Simulation summary

ordered Mg0.5Cd0.5Se [R3m, rhombohedral] was studied in r²SCAN, where its energy of formation equals -1.11 eV per atom.
In2AlP3 [Imm2, orthorhombic] was studied in GGA-PBEsol, where its energy of formation equals -0.33 eV per atom.
Within PBE+rVV10L, AlIn2GaP3As [Cm] (remark: doubtful: it includes the strain energy of another functional's geometry) is found to have an energy of formation of -0.32 eV per atom.
Fe2Co3Ni3 [P-4m2, tetragonal] was studied in SevenNet-l3i5 (machine-learned potential), where its energy of formation equals -0.05 eV per atom.
Within LDA, In4B4N4As3P [P3m1, trigonal] (remark: doubtful: it includes the strain energy of another functional's geometry) is found to have an energy of formation of -0.22 eV per atom.
ordered Si0.25Ge0.75O2 [C2, monoclinic] was studied in revPBE+D3(BJ) (remark: doubtful: it includes the strain energy of another functional's geometry), where its energy of formation equals -1.84 eV per atom.
Experiment gives MnSe (α, Fm-3m) a formation enthalpy of -177.9 kJ/mol, or -0.9219 eV/atom (298.15 K, evaluated from high-temperature and solubility data). MnSe [Fm-3m] was studied in MACE-MPA-0 (machine-learned potential), where its energy of formation equals -0.38 eV per atom.
K2PtCl6-type rubidium hafnium chloride was studied in LDA (remark: doubtful: it includes the strain energy of another functional's geometry), where its energy of formation equals -2.14 eV per atom.
TaRu [R-3m, rhombohedral] was studied in GGA-PBEsol, where its energy of formation equals 0.02 eV per atom.
ordered CaSn0.5Ge0.5 [Amm2, orthorhombic] was studied in r2SCAN+D3(BJ) (remark: doubtful: it includes the strain energy of another functional's geometry), where its energy of formation equals -0.74 eV per atom.
A 2D sheet of MoReS4 [Pmma, orthorhombic] (1-layer slab) was studied in rev-vdW-DF2, where its energy of formation equals -0.70 eV per atom.
TlBiF4 [P-42_1m, tetragonal] was studied in GGA-PBEsol (remark: doubtful: it includes the strain energy of another functional's geometry), where its energy of formation equals -2.13 eV per atom.
Within LDA, La7RuPdTe2 [Cm, monoclinic] is found to have an energy of formation of -0.74 eV per atom.
Within GGA-PBE, Pb3S2Se [C2/m, monoclinic] is found to have an energy of formation of -0.55 eV per atom.
NbTi3O8 [C2/m, monoclinic] was studied in LDA (remark: doubtful: it includes the strain energy of another functional's geometry), where its energy of formation equals -3.29 eV per atom.
Within PET-OMat-S (machine-learned potential), NiMoP2 [P6_3/mmc, hexagonal] is found to have an energy of formation of -0.57 eV per atom.